According to r2SCAN, the (100) Sr23SiO24 surface (space group Cm, monoclinic) has a surface energy of 0.58 J/m².
At the r2SCAN level, the (111) Hf2TaO2N surface (space group Amm2, orthorhombic) shows a surface energy of 1.99 J/m².